Calculated properties

* Zr6AlSb (C2/m): DFT (PBEsol) shortest Sb–X distance (X in the first shell) 3.099 Å, longest Sb–neighbour distance in the first coordination sphere 3.168 Å
* ZnMnSb2O7 (C2, No. 5): DFT (PBE) shortest Sb–X distance (X in the first shell) 1.917 Å, longest Sb–neighbour distance in the first coordination sphere 2.092 Å
* Al5HfCaSb5 (Cm, No. 8): DFT (PBEsol) shortest Sb–X distance (X in the first shell) 2.692 Å, longest Sb–neighbour distance in the first coordination sphere 3.613 Å
* Sb4SeTe5 (Cm, No. 8): PBE+D3(BJ) shortest Sb–X distance (X in the first shell) 2.676 Å, longest Sb–neighbour distance in the first coordination sphere 3.249 Å
* SrBaSb4O12 (P2/m, No. 10): DFT (PBEsol) shortest Sb–X distance (X in the first shell) 1.996 Å, longest Sb–neighbour distance in the first coordination sphere 2.020 Å
* Sn8AuSb (C222, No. 21), +0.75% biaxial strain in the (010) plane: DFT (PBEsol) (remark: doubtful: the k-mesh, or the interpolation on it, may be too coarse) shortest Sb–X distance (X in the first shell) 3.086 Å, longest Sb–neighbour distance in the first coordination sphere 3.187 Å
* SbBN2 (C2/m, No. 12): rVV10 shortest Sb–X distance (X in the first shell) 2.032 Å, longest Sb–neighbour distance in the first coordination sphere 2.117 Å
* Al8As7Sb (Pm): DFT (PBEsol) shortest Sb–X distance (X in the first shell) 2.597 Å, longest Sb–neighbour distance in the first coordination sphere 2.637 Å
* NbSb2 (niobium diantimonide) (C2/m, No. 12): r2SCAN meta-GGA shortest Sb–X distance (X in the first shell) 2.813 Å, longest Sb–neighbour distance in the first coordination sphere 3.049 Å
* InAlGa3Sb5 (Pm): DFT (PBEsol) shortest Sb–X distance (X in the first shell) 2.644 Å, longest Sb–neighbour distance in the first coordination sphere 2.809 Å